First-principles data

We ran GGA-PBE on cadmium pyroantimonate (Fd-3m) (remark: doubtful) and found that its hole effective mass (harmonic mean over directions) is 2.974 m_0.
When LiCuPbN2 (P-4m2) (pressurized to 12 GPa) is calculated with WC (remark: doubtful), the electronic density of states near the Fermi level (within about 0.2 eV) is 0.117 states/eV per atom.
When SrPbHf2O6 (Amm2) is calculated with GGA-PBEsol, the calculated band gap is 3.40 eV.
We ran CHGNet 0.3.0 (machine-learned potential) on Pb2NbZrO6 (P4/mmm) (biaxially strained by +2% in the (001) plane, cell otherwise fixed) and found that its strain energy is 12.64 meV/atom and its direction-averaged in-plane stress σip (positive for tension) is 6.380 GPa.